Simulation summary

r2SCAN meta-GGA run on UCoNiSi2 (space group P4/nmm) finished: theoretical density = 9.24 g cm⁻³, decomposition energy ΔEd (compound minus competing phases) = 0 meV/atom, cohesion energy = 5.50 eV atom⁻¹, N(EF) = 0.34 per eV per atom
HSE06 hybrid DFT run on Cs4Ag2Te3 (space group Cmcm) finished: calculated smallest direct gap = 2.23 eV
r2SCAN+rVV10 run on Cs2RbAlBr6 (space group Fm-3m) finished: net spin moment = 0.00 μB per atom
GGA-PBE run on Cs3EuAlTe4 (space group P1) finished: volume per atom = 51.5 Å³/atom
LDA against the same mixture run on Bi3NF6 (space group Pbcm), compare: mixture finished: LDA energy relative to the mixture of competing phases = 90 meV/atom
r2SCAN meta-GGA run on CuFe3O6 (space group Pc), species: O2, start: crystal (remark: the crystal is unstable) finished: O2 release energy = -0.63 eV per molecule
HSE06 hybrid DFT run on RbMn2Zn2As3 (space group P4mm) finished: calculated smallest direct gap = 0.97 eV, theoretical density = 4.86 g cm⁻³
r2SCAN+rVV10 run on TlAgCdSe2 (space group P21/m) finished: formation energy = -0.44 eV atom⁻¹